InGaZnO4 in the amorphous phase, O atom (bonded to 2 Ga and 1 Zn; to 1 In, 1 Ga and 1 Zn without the defect; 3.59 Å from the defect) at an O vacancy (charge 0; the missing O was bonded to 1 In and 2 Ga; nearest metals Ga at 1.9 Å, In at 2.2 Å, Ga at 3.0 Å, In at 3.0 Å and Zn at 3.5 Å) / r2SCAN (remark: such values missed their lab check; a learned potential made the glass; includes a lasting rearrangement of the glass) / quadrupole coupling C_Q of ¹⁷O 5.34 MHz / field-gradient asymmetry η 0.78